{"compound": "alpha-quartz SiO2", "space_group": "P3221", "system": "Sc on Si's site, charge 0, spin 1/2, about C1 symmetry, nucleus: O with 1 Si at 1.67 Å and 1 Sc at 2.11 Å, with the most spin", "method": "HSE", "remark": "HSE06, which gave the structure, may spread the hole too far", "isotropic ¹⁷O hyperfine coupling a [MHz]": -43.6, "axial ¹⁷O hyperfine coupling b (A∥ = a + 2b) [MHz]": -123, "quadrupole coupling eQVzz/h of ¹⁷O [MHz]": -13.7, "field-gradient asymmetry η": 0.49, "net spin on the atom (in its Voronoi cell) [electrons]": 0.818, "net s spin on the atom (in its PAW sphere) [electrons]": 0.011}
{"compound": "monoclinic hafnium dioxide", "system": "Mo in an interstitial position, charge +3, spin 1/2, about C1 symmetry, nucleus: O with 1 Mo at 2.03 Å and 3 Hf at 2.14 to 2.22 Å, 2.03 Å from the atom with the most spin", "method": "DD-PBE0 on HSE06 geometries", "isotropic ¹⁷O hyperfine coupling a [MHz]": -1.39, "axial ¹⁷O hyperfine coupling b (A∥ = a + 2b) [MHz]": -5.51, "quadrupole coupling eQVzz/h of ¹⁷O [MHz]": -2.29, "net spin on the atom (in its Voronoi cell) [electrons]": 0.036}
{"compound": "sapphire (aluminium oxide)", "system": "Al monovacancy, charge -1, spin 1, about C1 symmetry, nucleus: O with 3 Al at 1.77 to 1.84 Å, 3.12 Å from the atom with the most spin", "method": "HSE", "isotropic ¹⁷O hyperfine coupling a [MHz]": -4.87, "axial ¹⁷O hyperfine coupling b (A∥ = a + 2b) [MHz]": -3.99, "net spin on the atom (in its Voronoi cell) [electrons]": 0.046, "net s spin on the atom (in its PAW sphere) [electrons]": 0.002, "net p spin on the atom (in its PAW sphere) [electrons]": 0.042}
{"compound": "monoclinic indium gallium zinc oxide (InGaZnO4)", "space_group": "P2/m, No. 10", "system": "Fe-for-Ga substitution, Ga and Zn ordered in rows, charge 0, spin 5/2, about Cs symmetry, nucleus: O with 1 Fe at 1.89 Å, 2 Zn at 1.97 Å and 1 Ga at 2.17 Å, 1.89 Å from the atom with the most spin", "method": "HSE", "isotropic ¹⁷O hyperfine coupling a [MHz]": -12.5, "axial ¹⁷O hyperfine coupling b (A∥ = a + 2b) [MHz]": -2.53, "quadrupole coupling eQVzz/h of ¹⁷O [MHz]": 1.73, "field-gradient asymmetry η": 0.19, "net spin on the atom (in its Voronoi cell) [electrons]": 0.173, "net s spin on the atom (in its PAW sphere) [electrons]": 0.008}